With PBEsol on r2SCAN geometries, we obtain for interstitial O (3.4 Å into the electrode from the electrode's outer plane; nearest its centre are O at 0.0 Å, Ta at 2.0 Å and Ta at 2.0 Å) in a stack of TaN–monoclinic HfO₂–TaN junction with all three layers (001)-oriented (remark: atoms' shifts narrowly missed their lab check; one small model of the interface; the stack has a lower, rebuilt form; includes a wider rearrangement of the stack) an initial-state Ta 4f binding-energy shift caused by the defect (one atom 3.5 Å from the defect's centre, the higher in value of 2 sorts there) of 0.11 eV, an initial-state N 1s binding-energy shift caused by the defect (one atom 3.5 Å from the defect's centre) of 0.28 eV and an initial-state Ta 4f binding-energy shift caused by the defect (one atom 3.6 Å from the defect's centre) of 0.24 eV.